First-principles data

ZrTi3Sb2As2 (space group P3m1) by r2SCAN meta-GGA => EFG tensor eigenvalue Vzz for Zr -1.44 ×10²¹ V/m², Zr-site field-gradient asymmetry parameter 0.00, magnitude of the Zr quadrupole coupling constant 6.14 MHz, highest ν_NQR(Zr) 1.84 MHz
(N2H6)(BF4)2 (space group P-1) by r2SCAN+rVV10 => EFG tensor eigenvalue Vzz for B -0.22 ×10²¹ V/m², B-site field-gradient asymmetry parameter 0.94, magnitude of the B quadrupole coupling constant 0.215 MHz, highest ν_NQR(B) 0.122 MHz, EFG tensor eigenvalue Vzz for N 8.32 ×10²¹ V/m², N-site field-gradient asymmetry parameter 0.05